compound, space group, functional, net spin moment [μ_B/atom]
cubic WCo4Pt, "F-43m, no. 216", LDA, 0.4